Simulation summary

GeSiO4 in Imm2, at 5 GPa by rigid-ion Morse (force field) => cell volume per atom 18 Å^3/atom
InAlSn2O6 in R3, (0001) in-plane biaxial strain of +0.5% by PET-OMat-S+D3(BJ) (machine-learned potential) => cell volume per atom 13 Å^3/atom